crystal; symmetry; theory; remark; highest zone-center phonon frequency [cm⁻¹]
RbAg4In6; P-6m2; SevenNet-l3i5 (machine-learned potential); without LO-TO splitting; 113
In2GaAs3; I-4m2; PBEsol+D3; without LO-TO splitting; 246